DFT results

r2SCAN meta-GGA run on Mn7SiO12 [I41/acd] finished: shear modulus = 70 GPa, elastic modulus = 187 GPa
r2SCAN meta-GGA run on Pt5Cr [Cmmm] finished: largest atom-resolved magnetic moment = 3.00 μB, magnetization = 0.00 T, abs(P(EF)) = 0.00 %, energy of the lowest non-ferromagnetic order relative to the ferromagnetic state = -26 meV per magnetic atom
r2SCAN meta-GGA run on Ga2CaLi3 [C2/m] finished: volume = 19.3 Å^3/atom
r2SCAN meta-GGA run on Cu5Pd2Mn [Pbam] finished: net magnetic moment μ = 0.00 Bohr magnetons per atom